compound	case	method	remark	most stable defect charge state with the Fermi energy at the valence-band maximum of GaAs [e]	stable charge state for the Fermi level at the GaAs conduction band minimum [e]
V_O–2H complex near the Al$_{2}$O$_{3}$/Ga-terminated GaAs(001) interface	0.1 Å into the amorphous Al2O3 from interface 1, the upper cation-terminated (001) face of GaAs against Al2O3	HSE06	one site in one model; shallow levels aren't counted; the passivant doesn't stay bonded at the defect; includes a wider rearrangement of the stack	4	0.00
near-interface V_As in a pseudomorphic Al$_{0.25}$Ga$_{0.75}$As/GaAs(001) heterostructure	0.7 Å into the GaAs from interface 1, site bonded to 4 Ga	HSE06	one site in one model; shallow levels aren't counted; the defect moves or rebonds away from this site	1	-3